Computed values

We ran PBEsol on Pb2ZnS3 (Cmcm) and found that its V/N is 23 Å3/atom.

We ran OFR2 on tetragonal RuMo3 (P4/mmm, #123) and found that its V/N is 15 Å3/atom.

When tetragonal PbAl4Co5 (P4/mmm, #123) is calculated with MACE-MPA-0 (machine-learned potential), the V/N is 13 Å3/atom.

We ran HSE06 on YPtP (P-6m2) and found that its V/N is 19 Å3/atom.